Calculated properties

- B₂BaRh₂ [I4/mmm]: r²SCAN+SOC near-Fermi-level density of states (DOS, window half-width ≈ 0.4 eV) 0.264 states/eV per atom
- Ge₂SiTi₃ [P6₃/mmc], neutral V_Ti (next to 6 Ge), 36 atoms/cell: r2SCAN near-Fermi-level density of states (DOS, window half-width ≈ 0.4 eV) 0.408 states/eV per atom
- AgLaPt₄ [F-43m], Cu_Pt, 1/16 substitution: r²SCAN+rVV10 near-Fermi-level density of states (DOS, window half-width ≈ 0.4 eV) 0.558 states/eV per atom
- Hf₄N₄Zr [I4/m], W_Hf, 1/16 substitution: BEEF-vdW near-Fermi-level density of states (DOS, window half-width ≈ 0.4 eV) 0.393 states/eV per atom
- MgHf2Ga9 [P4/mmm], Ta substituting for Hf, 1 in 8: HSE06 near-Fermi-level density of states (DOS, window half-width ≈ 0.4 eV) 0.342 states/eV per atom
- Ca₄PSn [P4/mmm]: HSE06 near-Fermi-level density of states (DOS, window half-width ≈ 0.4 eV) 0.322 states/eV per atom
- CoNb₂Si₂ [C2/m], Fe_Co, 1/6 substitution: r2SCAN near-Fermi-level density of states (DOS, window half-width ≈ 0.4 eV) 0.523 states/eV per atom
- Hf3Te2 [I4/mmm], B substituting for Te, 10% B: r²SCAN+rVV10 near-Fermi-level density of states (DOS, window half-width ≈ 0.4 eV) 0.513 states/eV per atom
- Al₅CuNi₆ [C2/m]: PBEsol near-Fermi-level density of states (DOS, window half-width ≈ 0.4 eV) 0.522 states/eV per atom
- L12 TiIr3 [Pm-3m], Zr substituting for Ti, 1 in 8: r2SCAN near-Fermi-level density of states (DOS, window half-width ≈ 0.4 eV) 0.705 states/eV per atom
- C₂MoTa [P3], Nb_Ta (site 1 of 3), 1/9 substitution: MS-B86bl near-Fermi-level density of states (DOS, window half-width ≈ 0.4 eV) 0.304 states/eV per atom
- Al₂Cu₂NbTa [Amm2], neutral Cu_Al (next to 2 Al, 4 Cu, 3 Nb and 3 Ta), 36 atoms/cell: r²SCAN+D3(BJ)+SOC near-Fermi-level density of states (DOS, window half-width ≈ 0.4 eV) 0.690 states/eV per atom
- CoHfInRh [I-4m2]: N12 near-Fermi-level density of states (DOS, window half-width ≈ 0.4 eV) 0.598 states/eV per atom, maximum site-projected spin moment 0.904 Bohr magnetons
- ordered Zr₀.₂Ti₀.₈S₂ [P-3m1], neutral Zrᵢ, 45 atoms/cell: rVV10 near-Fermi-level density of states (DOS, window half-width ≈ 0.4 eV) 0.425 states/eV per atom
- Ba2Ir3O8 [C2/m], F substituting for O (site 2 of 3), 1 in 16: r2SCAN (remark: doubtful: the average over energy may be far from the value at the Fermi level itself, and can even change the other way) near-Fermi-level density of states (DOS, window half-width ≈ 0.4 eV) 0.389 states/eV per atom
- SeTa₂ [P4/nmm]: r2SCAN near-Fermi-level density of states (DOS, window half-width ≈ 0.4 eV) 0.561 states/eV per atom